First-principles data

| Crystal | Symmetry | Case | Method | Remark | Result |
|---|---|---|---|---|---|
| Ge8Sn | P-3 | (11-20) face | r2SCAN+rVV10 | - | work function φ 4.55 eV |
| Cu4STe | C2221 | - | HSE06 | - | computed bandgap 0.98 eV |
| Gd3I3KNO2 | Fmmm | - | HSEsol | - | enthalpy of formation -2.38 eV/atom |
| Pt2Sb3 | R-3 | (11-26) face | r2SCAN | - | surface energy σ 0.64 J m⁻² |
| CsS2Tb | P63/mmc | interstitial hydrogen | r2SCAN+rVV10, against HSE06's band edges | 4f levels left out | min(E_T − E_V, E_C − E_T) for the deepest defect level 1.02 eV; donor level below the CBM 1.02 eV; acceptor level above the VBM 2.05 eV |
| Be2Pt2Zn | P4/mbm | - | revTPSS | - | V/N 11.8 Å³ per atom |
| Bi2Cs2CuGa | P42/m | - | r2SCAN | - | theoretical density 5.62 g/cm³; decomposition energy ΔE_d (compound minus competing phases) 140 meV/atom; cohesive energy of the solid 2.38 eV/atom |
| Ca2MgScAlSiS8 | P21/m | ion: Mn2+, site: Ca | r2SCAN+U, scaled to measurement | - | E_em(Mn²⁺) from r²SCAN+U 2.08 eV |
| RuSTe | P213 | - | DD-r2SCANH with spin-orbit coupling | - | smallest vertical gap relative to the band gap E_g, both from DD-r2SCANH 0.36 eV |
| Al4C6HfSi2 | P-3m1 | - | r2SCAN | - | magnetization M 0.00 μB/atom |
| Ga2Mn5Si | I4/mmm | (100) face | r2SCAN | - | work function φ 4.51 eV |
| Al3CaFe2 | P6/mmm | - | r2SCAN | - | V/N 17.1 Å³ per atom |
| Be2S3Zn | Cmc21 | - | HSE06 | - | V/N 16.0 Å³ per atom |
| BaKO12SrTi4Y | Amm2 | - | HSE06 | - | magnetization M 0.00 μB/atom |
| B2O6PdZn | P21/c | (100) face | HSE06, as a correction to r2SCAN+rVV10 | - | IP_HSE06 8.57 eV; HSE06 electron affinity of the most stable surface 6.36 eV |
| CuGa2Si3Th2 | P3m1 | - | r2SCAN | - | computed bandgap 0.00 eV |